Cu5LaF8 (space group I-4m2, #119) by PET-MAD-S 1.6 (machine-learned potential) -> lowest optical phonon at the zone centre (negative if imaginary) -46.80 cm⁻¹
ZnSiS3 (space group R-3, #148) by vdW-DF-C09 -> lowest optical phonon at the zone centre (negative if imaginary) -35.09 cm⁻¹